DFT results

monoclinic zirconium(IV) oxide in #14, Ga replacing Zr paired with an O monovacancy (Ga_Zr–V_O), charge +2, spin 1/2, on the O site with 3 Zr at a mean 2.09 Å, about C1 symmetry, nucleus: Zr with 7 O at 2.04 to 2.28 Å, 4.7 Å from the atom with the most spin / HSE06 (remark: the isotropic part is numerically unsure by about 3 MHz; the isotropic part lacks core polarization) / ⁹¹Zr Fermi contact term A_iso -3.01 MHz
HfZrO4 in Pc, F on O's site next to F on O's site, polar orthorhombic phase, Hf and Zr in alternate (001) planes, charge -1, spin 1/2, on the O site with 1 Hf and 2 Zr at a mean 2.11 Å and the O site with 1 Hf and 2 Zr at a mean 2.11 Å, about C1 symmetry, nucleus: Zr with 5 O at 2.17 to 2.80 Å and 2 F at 2.20 to 2.32 Å, with the most spin / DD-PBE0 on HSE06 geometries (remark: hardly checked against measurements for such a metal; this charge is never the stable one; much of the isotropic part may be the PAW potential's error; the isotropic part is numerically unsure by about 3 MHz; the orbital term is left out, and may be large; the isotropic part lacks core polarization) / ⁹¹Zr Fermi contact term A_iso 14.7 MHz